DFT results

HSE06 (relaxed in HSE06) + transition-state theory with r2SCAN prefactors predicts that amorphous InGaZnO₄ with an O vacancy, quenched at a rate of 270 K/ps (averaged over sites) (remark: a learned potential made the glass; not checked against measurements) has a log10 of the lowest-barrier hop's rate per second (charge +2, the vacancy moves, at 100 °C) of 3.3, a log10 of the lowest-barrier hop's rate per second (charge +2, the vacancy moves, at 250 °C) of 6.0 and a log10 of the lowest-barrier hop's rate per second (charge +2, the vacancy moves, at 400 °C) of 7.5.
transition-state theory on optB88-vdW//r2SCAN+rVV10 predicts that the reaction SiMe3(NMe2) → SiMe3* + NMe2* (opening one of the surface's Si-O bonds; SiMe3(NMe2) = (dimethylamino)trimethylsilane) on a-SiO₂ with 4.1 F/nm² (lateral cell area 1.45 nm², under 10 Pa of gas) (remark: r2SCAN+rVV10 missed its lab check on sticking probabilities; an unconfirmed saddle; one patch of a glass that a learned potential made; the slab has a lower form; with estimated vibrations) has a log10 of the net rate per site in s⁻¹, ignoring competing reactions (150 °C) of -7.9, a log10 of the net rate per site in s⁻¹, ignoring competing reactions (250 °C) of -7.1, a log10 of the net rate per site in s⁻¹, ignoring competing reactions (350 °C) of -6.5 and a log10 of the net rate per site in s⁻¹, ignoring competing reactions (450 °C) of -6.2.